Simulation summary

With DFT (r2SCAN), we obtain for aluminum orthovanadate (I-4, No. 82) a D_calc of 1.93 g/cm3, an energy above the convex hull of competing phases of 39 meV atom⁻¹ and an E_coh of 6.09 eV/atom. Calculations on MnFeIn2O6 (P31m, No. 157) with r²SCAN+U (remark: the magnetic order is undecided) yield a net spin moment of 0.0 μB per atom.